Within optB88-vdW//r2SCAN+rVV10, the reaction MoF6 → MoF5* + F* on clean Pt(111) surface (A = 1.07 nm² per cell) (remark: not checked against measurements; its electronic state is in doubt) is found to have a reaction energy (from the separated reactants to the adsorbed products) of 0.35 eV.